Computed values

We ran DFT (PBEsol) on NbMoCN in #156 and found that its θ$_D$ from the mean sound velocity is 782.6 K.